Simulation summary

zinc-blende InSb, Bi substituting for Sb, 1 out of 16 by r2SCAN => average bond length at the dopant site (4 nearest neighbors) 2.902 Å